DFT results

* C15 Laves phase BaPd2 (Fd-3m): PET-OMAD-S (machine-learned potential) volume 21 A^3/atom
* Li3In2 (R-3m), +3% shear strain between [1-100] and [0001]: PBEsol mean NN distance 2.811 angstrom, shortest Li–neighbor distance in the first coordination shell 2.771 angstrom, maximum distance from Li to its first-shell neighbors 3.294 angstrom
* AgMo3 (#221): EAM (force field) (remark: without LO-TO splitting) highest phonon wavenumber at q = 0 (without LO–TO splitting) 204 cm⁻¹
* CHfNTi (#123): SevenNet-0 (machine-learned potential) lowest zone-center optical phonon frequency (negative if imaginary) 155.2 cm⁻¹